Q: What does DFT-r2SCAN give for Fe6GaGe (P4/mmm)?
A: The fractional change in magnetic moment per fractional change in volume is 0.71 and the incompressibility K is 160 GPa.

Q: What does r2SCAN+rVV10 give for Ca3OTe2 (C2/c)?
A: The hole effective mass along [010] is 0.86 m₀, the mh* at 25° from [101] is 1.4 m₀ and the mh* at 17° from [10−1] is 1.6 m₀.

Task: estimate the DFT-r2SCAN result for Y3Mg2Rh3Zn (Amm2).
Answer: unscreened Drude ħω_p 3.51 eV, lowest principal unscreened plasma frequency 3.27 eV, energy of the lowest plasmon mode 12.51 eV, Q_LSP (−ε′/ε″) at 633 nm 0.16, fraction of incident sunlight absorbed by an opaque specimen 38 % and fraction of daylight transmitted by a 10-nm-thick film 23 %

Task: estimate the DFT-r2SCAN result for Ti4GaC2P (P-6m2).
Answer: bulk modulus B0 165 GPa

Q: What does DFT-r2SCAN give for Ta4NbW (P4/mmm)?
A: The ΔHf is -0.03 eV atom⁻¹.

Task: estimate the DFT-r2SCAN result for MgPt2Zn2 (C2/m).
Answer: plasma energy 7.06 eV, Fermi-surface rms average of vF 9.50 ×10⁵ m/s, electrical resistivity times electron MFP 9.60 ×10⁻¹⁶ Ω m², minimum unscreened plasma frequency 6.72 eV, ωp,max 7.27 eV and resistivity scaling figure of merit ρλ for the best axis 8.56 ×10⁻¹⁶ Ω m²

Q: What does DFT-HSE06 give for Na2PaUS6 (P21/c)?
A: The calculated minimum vertical gap between the valence and conduction bands is 2.23 eV.

Task: estimate the DFT-r2SCAN result for Hf2IrPt5 (Pbam).
Answer: ΔHf -1.09 eV atom⁻¹

Task: estimate the DFT-r2SCAN result for lanthanum hafnium oxynitride (I212121).
Answer: average Bader volume per La atom 18.7 Å³, average Bader volume per Hf atom 10.0 Å³, average Bader volume per O atom 13.3 Å³ and average Bader volume per N atom 14.3 Å³

Task: estimate the r2SCAN+rVV10 result for CsMgAsCl6 (P312).
Answer: main component Vzz of the EFG tensor at Cl 11.6 ×10²¹ V/m², quadrupole asymmetry parameter for chlorine 0.62, Cl NQCC (absolute value) 22.9 MHz and max. NQR freq. (Cl) 12.1 MHz

Q: What does DFT-r2SCAN give for Zr2(PO4)3 (R-3c)?
A: The bulk modulus B0 is 89 GPa.

Task: estimate the DFT-r2SCAN result for Ni5Rh6Ir (Cmmm).
Answer: ΔHf 0.04 eV atom⁻¹